Computed values

DFT-PBEsol gives Zn4RhNi (I4/mmm) a density of states within about 0.2 eV of the Fermi level of 0.370 states/eV per atom, a shear modulus (Hill average) of 52.48 GPa, a Young's modulus (Hill average) of 137.5 GPa, a Drude plasma energy (mean over directions) of 5.971 eV, a Drude plasma energy (in the basal plane) of 6.537 eV and a Drude plasma energy (along c) of 4.637 eV.
DFT (LDA) predicts that ZnTe (F-43m) (+0.8% uniaxial strain along [111]) has an energy relative to the unstrained cell of 0.398 meV/atom and a uniaxial stress, positive in tension of 0.571 GPa.